r2SCAN gives Ti₂CoRh (space group P4/mmm) a density of states at the Fermi level of 0.75 per eV per atom.